DFT results

At the transition-state theory on r2SCAN+rVV10 level, a single Co adatom on the Mo(110) surface alloy with 25 at.% Pb in the outermost layer (remark: not checked against measurements; the adatom is metastable, as it's lower once it enters or rearranges the surface; a lower route may have been missed; the added element's arrangement is assumed; the prefactor is assumed, and may be tenfold off) shows a rate per path of the adatom exchange mechanism with a surface-layer atom at 25 °C of 8.3e-14 s⁻¹, a rate per path of the adatom exchange mechanism with a surface-layer atom at 100 °C of 1.2e-08 s⁻¹, a rate per path of the adatom exchange mechanism with a surface-layer atom at 250 °C of 0.0091 s⁻¹ and a rate per path of the adatom exchange mechanism with a surface-layer atom at 400 °C of 16 s⁻¹.
At the transition-state theory on RPBE with r2SCAN+rVV10's prefactor level, a lone Ti ad-atom on Au(111) (remark: the same calculation in r2SCAN+rVV10 missed its lab check on barriers; the adatom is metastable, as it's lower once it enters or rearranges the surface; the prefactor is assumed, and may be tenfold off; only a scale, as the barrier is under 3 kT) shows a rate per path of the adatom exchange mechanism with a surface-layer atom at 250 °C of 2.1e+11 s⁻¹ and a rate per path of the adatom exchange mechanism with a surface-layer atom at 400 °C of 3.8e+11 s⁻¹.
At the transition-state theory on RPBE with r2SCAN+rVV10's prefactor level, a single W adatom on Cu(111) with Sb in a quarter of its top layer (remark: not checked against measurements; the adatom is metastable, as it's lower once it enters or rearranges the surface; functionals disagree on its spin; the added element's arrangement is assumed; the prefactor is assumed, and may be tenfold off) shows a rate per path of the adatom exchange mechanism with a surface-layer atom at 25 °C of 2.7 s⁻¹, a rate per path of the adatom exchange mechanism with a surface-layer atom at 100 °C of 760 s⁻¹, a rate per path of the adatom exchange mechanism with a surface-layer atom at 250 °C of 460000 s⁻¹ and a rate per path of the adatom exchange mechanism with a surface-layer atom at 400 °C of 1.6e+07 s⁻¹.
According to transition-state theory on PBEsol with r2SCAN+rVV10's prefactor, a lone Mg ad-atom on Ag(100) (remark: the same calculation in r2SCAN+rVV10 missed its lab check on barriers; the prefactor is assumed, and may be tenfold off) has a rate per path of the adatom exchange mechanism with a surface-layer atom at 25 °C of 82 s⁻¹, a rate per path of the adatom exchange mechanism with a surface-layer atom at 100 °C of 12000 s⁻¹, a rate per path of the adatom exchange mechanism with a surface-layer atom at 250 °C of 3.6e+06 s⁻¹ and a rate per path of the adatom exchange mechanism with a surface-layer atom at 400 °C of 8.4e+07 s⁻¹.